First-principles data

* amorphous gallium-zinc oxide (1:5 Ga:Zn), O atom (neighbours Zn at 1.91 Å (which has 4 O), Zn at 1.95 Å (4 O), Zn at 1.99 Å (4 O), Zn at 2.05 Å (4 O)), undefected host, quenched structure no. 7, broadening width 1 eV, energies corrected to reproduce the experimental peak in ZnO: r2SCAN with half a core hole (remark: not checked against measurements; a learned potential made the glass) peak cross-section of the O K-edge absorption (1st of 2 peaks) 1.14 Mb, peak cross-section of the O K-edge absorption (2nd of 2 peaks) 0.54 Mb
* amorphous indium-gallium oxide (3:1 In:Ga), O atom (of a hydroxyl; neighbours In at 2.19 Å (which has 5 O), In at 2.21 Å (6 O); H at 0.972 Å; 0.97 Å from the defect) at interstitial H (charge +1; as a hydroxyl; nearest metals In at 2.4 Å, In at 2.6 Å, Ga at 2.8 Å, In at 2.8 Å and In at 3.0 Å), convolved with a 1 eV broadening function, energies calibrated on the observed peak of ZnO: r2SCAN with a full core hole (remark: not checked against measurements; a learned potential made the glass; includes a lasting rearrangement of the glass) peak cross-section of the O K-edge absorption (1st of 2 peaks) 1.39 Mb, peak cross-section of the O K-edge absorption (2nd of 2 peaks) 1.03 Mb
* amorphous In-Ga oxide (In:Ga = 1:5), O atom (neighbours Ga at 1.87 Å (which has 4 O), Ga at 2.06 Å (5 O), In at 2.12 Å (6 O)), defect-free, quenched sample 4, 1 eV broadening, energy scale calibrated to ZnO's measured peak: LAK with a full core hole on r2SCAN geometries (remark: not checked against measurements; a learned potential made the glass) peak cross-section of the O K-edge absorption (1st of 3 peaks) 1.13 Mb, peak cross-section of the O K-edge absorption (2nd of 3 peaks) 0.63 Mb, peak cross-section of the O K-edge absorption (3rd of 3 peaks) 0.75 Mb
* amorphous phase of InGaZnO4 (270 K/ps quench), O atom (neighbours Ga at 1.90 Å (which has 5 O), Ga at 2.04 Å (5 O), In at 2.12 Å (6 O), In at 2.30 Å (6 O)), undefected host, quenched structure no. 7, broadening width 1 eV, energies corrected to reproduce the experimental peak in ZnO: LAK with a full core hole on r2SCAN geometries (remark: not checked against measurements; a learned potential made the glass) peak cross-section of the O K-edge absorption (1st of 2 peaks) 1.10 Mb, peak cross-section of the O K-edge absorption (2nd of 2 peaks) 0.73 Mb